Computed values

| crystal | system | functional | remark | result |
|---|---|---|---|---|
| InGaZnO4 in the amorphous phase | O atom (bonded to 2 Ga and 1 Zn; 2.93 Å from the defect) at interstitial H (charge -1; as H on metal; nearest metals Ga at 1.6 Å, Zn at 2.0 Å, Ga at 2.8 Å, In at 3.0 Å and Ga at 3.3 Å) | LAK on r2SCAN geometries | such values missed their lab check; a learned potential made the glass; usually not the lowest form at this charge; includes a lasting rearrangement of the glass; the sign means little, as η is near 1 | C_Q (e²qQ/h) of ¹⁷O -3.99 MHz |
| amorphous In-Ga-Zn oxide (In:Ga:Zn = 2:1:1) | O atom (bonded to 1 Ga and 3 Zn; 3.74 Å from the defect) at an O vacancy holding one H (charge -1; as H on metal; the missing O was bonded to 1 In, 1 Ga and 1 Zn; nearest metals Zn at 1.9 Å, In at 2.2 Å, Ga at 2.4 Å, Ga at 3.0 Å and Ga at 3.4 Å) | r2SCAN | such values missed their lab check; a learned potential made the glass; metals trap two of the electrons, and in HSE06 such forms are almost never as stable as charge +1; includes a lasting rearrangement of the glass | C_Q (e²qQ/h) of ¹⁷O 4.05 MHz; quadrupolar asymmetry parameter ηQ 0.30 |